First-principles data

compound & symmetry & case & method & result \\
\hline
Hf2CSb & R-3m & (11-20) surface, 10.1 Å film & PBEsol & electron work function 4.1 eV \\
Cu$_2$ZnSnS$_4$ (copper zinc tin sulfide) & P-42c & In incorporated on the Sn sublattice, site fraction 1/4 & r²SCAN & lattice parameter a 5.399 angstrom; c-axis length 10.88 angstrom; average nearest-neighbor distance at the 4-coordinate dopant site 2.469 angstrom; relative change in mean atomic volume -0.038 % \\